DFT results

Compound & Space group & Method & Result \\
\hline
La-Pt-Ag-In compound La$_3$PtAg$_2$In$_3$ & P$\bar{6}$2m & r²SCAN & DOS(E$_F$) (with SOC) 0.68 per eV per atom \\
Ni-Pt-Zn compound Ni$_2$Pt$_3$Zn & P4/mmm & r²SCAN & DOS(E$_F$) (with SOC) 0.79 per eV per atom; atomization energy per atom with SOC 4.60 eV atom⁻¹ \\
La$_2$Ge$_2$Bi & P4/mbm & r2SCAN+rVV10 & DOS(E$_F$) (with SOC) 0.50 per eV per atom \\
Au-Ga-Sn compound Au$_3$GaSn$_2$ & I4/mmm & r²SCAN & DOS(E$_F$) (with SOC) 0.38 per eV per atom \\
Ta-Nb-Sn compound Ta$_5$NbSn$_2$ & P$\bar{4}$m2 & r²SCAN & DOS(E$_F$) (with SOC) 1.16 per eV per atom \\
UB2C & R-3m & r²SCAN & DOS(E$_F$) (with SOC) 0.47 per eV per atom \\
Hf$_{10}$FeSb$_5$ (hafnium iron antimonide) & I422 & r²SCAN & DOS(E$_F$) (with SOC) 0.63 per eV per atom \\
Hf-Ti-Mn compound HfTi$_2$Mn & Immm & r²SCAN & DOS(E$_F$) (with SOC) 0.62 per eV per atom; atomization energy per atom with SOC 4.70 eV atom⁻¹ \\